Task: estimate the GGA-PBEsol result for hexagonal HfCu2Al (No. 194).
Answer: average DOS within approximately ±0.4 eV of the Fermi level 0.357 states/eV per atom

Task: estimate the GGA-PBEsol result for tetragonal Ir2CoAl3 (No. 123).
Answer: average DOS within approximately ±0.4 eV of the Fermi level 0.283 states/eV per atom, spin polarization near the Fermi level 7.25 % and maximum spin magnetic moment on a single atom 0.304 Bohr magnetons

Task: estimate the GGA-PBEsol result for a Zr substitutional on Sr (8-fold site) in orthorhombic Sr5In3 (No. 69) (substitution level 1/20).
Answer: average DOS within approximately ±0.4 eV of the Fermi level 1.058 states/eV per atom

Task: estimate the r²SCAN result for orthorhombic CaAgGa3 (No. 42).
Answer: average DOS within approximately ±0.4 eV of the Fermi level 0.317 states/eV per atom

Task: estimate the r²SCAN result for Al substituting for Si (site 1 of 3) in Ti3Mo2Si3C8 (P3m1) (8.33% Al).
Answer: average DOS within approximately ±0.4 eV of the Fermi level 0.326 states/eV per atom

Q: What does GGA-PBEsol give for the neutral Zr self-interstitial in rhombohedral Al4HfZr2C6 (No. 166) (52-atom supercell)?
A: The average DOS within approximately ±0.4 eV of the Fermi level is 0.076 states/eV per atom.

Task: estimate the HSE result for a neutral vacancy on the Pt sublattice in tetragonal MgPt4PdSb (No. 123) (28-atom supercell).
Answer: average DOS within approximately ±0.4 eV of the Fermi level 0.310 states/eV per atom

Task: estimate the GGA-PBEsol result for a neutral Fe vacancy in FeCo4Al3 (P4/mmm) (32-atom cell).
Answer: average DOS within approximately ±0.4 eV of the Fermi level 0.591 states/eV per atom, spin polarization near the Fermi level -5.60 %, total spin magnetic moment of the cell 14.21 Bohr magnetons and maximum spin magnetic moment on a single atom 2.804 Bohr magnetons

Task: estimate the HSE result for tetragonal Y5Au2Sb (No. 140).
Answer: average DOS within approximately ±0.4 eV of the Fermi level 0.659 states/eV per atom

Q: What does GGA-PBEsol give for a neutral vacancy on the O sublattice (next to 1 V) in orthorhombic Sr4MoVO8 (No. 65) (28-atom supercell) (remark: doubtful)?
A: The average DOS within approximately ±0.4 eV of the Fermi level is 0.360 states/eV per atom, the spin polarization near the Fermi level is 6.58 %, the total spin magnetic moment of the cell is 1.654 Bohr magnetons and the maximum spin magnetic moment on a single atom is 1.100 Bohr magnetons.

Q: What does GGA-PBEsol give for orthorhombic Ta2Nb3Ge (No. 65)?
A: The average DOS within approximately ±0.4 eV of the Fermi level is 0.887 states/eV per atom and the energy relative to the composition-weighted average of Nb5Ge and Ta5Ge in their Cmmm forms is -3.187 meV atom⁻¹.

Q: What does GGA-PBEsol give for orthorhombic Sr2CaZn3Sn4 (No. 21)?
A: The average DOS within approximately ±0.4 eV of the Fermi level is 0.288 states/eV per atom.

Q: What does r²SCAN give for tetragonal ScZrRuAg (No. 99)?
A: The average DOS within approximately ±0.4 eV of the Fermi level is 0.749 states/eV per atom.

Task: estimate the GGA-PBEsol result for a N substitutional on B (site 1 of 3) in tetragonal YB4 (No. 127) (substitution level 1/32).
Answer: average DOS within approximately ±0.4 eV of the Fermi level 0.130 states/eV per atom

Q: What does GGA-PBEsol give for a Mg substitutional on Si (site 2 of 7) in monoclinic Si7C (No. 6) (substitution level 1/28)?
A: The average DOS within approximately ±0.4 eV of the Fermi level is 0.145 states/eV per atom.

Task: estimate the HSE result for Ni substituting for Ge in Cu2Sb-type MnAlGe (P4/nmm) (25% Ni).
Answer: average DOS within approximately ±0.4 eV of the Fermi level 0.316 states/eV per atom, spin polarization near the Fermi level -18.92 %, total spin magnetic moment of the cell 14.2 Bohr magnetons and maximum spin magnetic moment on a single atom 3.526 Bohr magnetons

Task: estimate the r²SCAN result for Y6As5S (C2/m).
Answer: average DOS within approximately ±0.4 eV of the Fermi level 0.166 states/eV per atom

Q: What does DFT-LDA give for Fe3Al (Fm-3m)?
A: The average DOS within approximately ±0.4 eV of the Fermi level is 1.186 states/eV per atom, the spin polarization near the Fermi level is -4.06 % and the maximum spin magnetic moment on a single atom is 2.188 Bohr magnetons.
In the lab, it shows an ordered moment of 1.46 μB (D03, for Fe, Fe1 site).

Task: estimate the HISS result for Mg substituting for In in Pd3In (Pmmn) (1 in 8).
Answer: average DOS within approximately ±0.4 eV of the Fermi level 0.251 states/eV per atom

Task: estimate the SCAN result for monoclinic Co2PdSe4 (No. 12).
Answer: average DOS within approximately ±0.4 eV of the Fermi level 0.434 states/eV per atom

Q: What does HSE give for a neutral vacancy on the Zn sublattice in hexagonal Zr4ZnN3 (No. 194) (48-atom supercell)?
A: The average DOS within approximately ±0.4 eV of the Fermi level is 0.361 states/eV per atom.

Q: What does GGA-PBEsol give for a neutral Sr-on-Ti antisite in cubic Sr4ScTi3O12 (No. 229) (40-atom supercell)?
A: The average DOS within approximately ±0.4 eV of the Fermi level is 0.468 states/eV per atom.

Task: estimate the r²SCAN result for a neutral vacancy on the Te sublattice (next to 2 Cd, 2 Pb and 2 Sn) in monoclinic Pb3CdSn2Te6 (No. 6) (24-atom supercell).
Answer: average DOS within approximately ±0.4 eV of the Fermi level 0.200 states/eV per atom

Q: What does GGA-PBEsol give for monoclinic SrCa5Ag6 (No. 10)?
A: The average DOS within approximately ±0.4 eV of the Fermi level is 0.673 states/eV per atom.